1. amorphous SiO2 with 4.1 OH per nm², tricarbonyl(cycloheptatriene)molybdenum adsorbed on a full inhibitor layer of butylphosphonic acid (bound by BuPO3H2 + OH* → PC4H10O3* + H2O; 3.4 per nm²), less one molecule per cell,, 1.45 nm² cell, gas at 10 Pa: transition-state theory on optB88-vdW//r2SCAN+rVV10 (remark: not checked against measurements; one patch of a glass that a learned potential made; the slab has a lower form; with estimated vibrations) log10(θ) at adsorption-desorption equilibrium for the intact molecule, 250 °C, reactions ignored -5.0